Computed values

* Rh₃Cu (I4/mmm), (100) surface, d_slab = 9.3 Å: PBEsol surface energy 2.55 J/m²
* Zr₂Pd₄ZnAl (P-3m1), In-for-Pd substitution (In_Pd) (next to 4 Pd, 3 Zn and 4 Zr), substitution level 1/16: r2SCAN+rVV10 substitution energy 0.92 eV
* MgLaRu (P31m), Ni substituting for Ru (next to 3 La and 6 Mg), 1 in 9: PBEsol density of states within about 0.4 eV of the Fermi level 0.555 states/eV per atom
* Ti₃Ta₂NbRu₆ (I4/mmm), neutral Ti monovacancy (V_Ti) (site 1 of 2), 24-atom supercell, referenced to the pure elements: r2SCAN-L (remark: doubtful: it includes the strain energy of another functional's geometry) defect formation energy 1.54 eV
* CaMgPt₂Al₂ (P-3m1), (10-10) surface, d_slab = 15.2 Å: r2SCAN work function 4.23 eV
* ordered CrSn₀.₅Si₁.₅ (C2): AM05 (remark: doubtful: it includes the strain energy of another functional's geometry) energy of mixing from CrSi2 and CrSn2 in the Fddd structure 213.5 meV/atom
* TaWS₂Te₂ (P-6m2), Sb-for-Te substitution (Sb_Te), substitution level 1/8: r2SCAN+D3(BJ) density of states within about 0.4 eV of the Fermi level 0.486 states/eV per atom
* Zr₂PtGe₂ (P4/mbm), neutral Pt monovacancy (V_Pt), 30-atom supercell, referenced to the pure elements: r2SCAN defect formation energy 2.48 eV
* r-BN: r2SCAN+rVV10 (remark: doubtful) lattice constant c 9.759 Å [experiment: a = 2.504, c = 10.01 Å (r-BN)]
* β-Mn-type Mo₃Al₂C, Sn-for-Al substitution (Sn_Al), substitution level 1/16: r2SCAN (remark: doubtful: the cells may differ in a second way, such as a distortion that only some of them made, so their differences needn't come from the stated change) density of states within about 0.4 eV of the Fermi level 0.613 states/eV per atom
* In₇NAs₆ (R3m), neutral In monovacancy (V_In) (site 1 of 7), 42-site supercell: PBEsol (remark: doubtful: it relaxed to a cell whose proportions differ from the given one's by over 8%) net spin moment of the cell 1.04 μB, largest spin moment on one atom 0.777 μB
* AlSb (F-43m), Pt-for-Al substitution (Pt_Al), substitution level 1/27: LDA (remark: doubtful: it includes the strain energy of another functional's geometry) substitution energy 1.06 eV
* Hf2Nb2CN3 (P4/mmm): MS-B86bl density of states within about 0.4 eV of the Fermi level 0.403 states/eV per atom
* Li₂PdBr₆ (P-31m), free-standing 2D crystal, 3-layer: HSE06+D3 calculated band gap 2.23 eV
* TaRu₃Al₂ (P4/mmm), (110) surface, d_slab = 8.7 Å: r2SCAN+SOC work function 4.72 eV
* CaZnO2 (P3121), (10-10) surface, 11.0 Å film: HISS calculated smallest direct gap 4.512 eV
* Ba₂MgUO₆ (Fm-3m), K-for-Ba substitution (K_Ba), substitution level 1/8: SevenNet-0 (machine-learned potential) substitution energy 3.21 eV
* delafossite YCuO2 (R-3m), Mn substituting for Cu, 1 in 7: r2SCAN substitution energy -0.44 eV
* Nb₄W₃ (Cm), (010) surface, d_slab = 8.0 Å: PET-OMAD-S (machine-learned potential) surface energy 3.17 J/m²
* Ta2AlO6 (P42/mnm), (100) surface, 9.3 Å film: LDA ionization potential 5.19 eV
* Ti₃TaNb (C2/m): r2SCAN density of states within about 0.2 eV of the Fermi level 1.279 states/eV per atom
* CaHfGeO₅ (C2): r2SCAN lattice constant a 13.69 Å, lattice constant b 9.104 Å, lattice constant c 6.829 Å
* ScInCrF₆ (C2), (100) surface, d_slab = 8.7 Å: HSE06 calculated band gap 4.00 eV
* ZnBi₂O₆ (P-31m), (11-20) surface, d_slab = 10.9 Å: PBEsol electron affinity 7.15 eV